Calculated properties

## Co3PdNi2 [P3m1]
EAM (force field) results
cell volume per atom: 11.8 A^3/atom